Computed values

| crystal | system | theory | remark | standard deviation over samples of the formation energy at the most stable site (charge +1) [eV] | standard deviation over samples of the formation energy at the most stable site (charge -1, counting only the hydride at -1) [eV] |
|---|---|---|---|---|---|
| hydrogen interstitial defect in a-In-Si-O, In/Si = 5/1 | EF at the CBM, referenced to ½H2 | DD-PBE0 | a learned potential made the glass; not checked against measurements | 0.16 | 0.34 |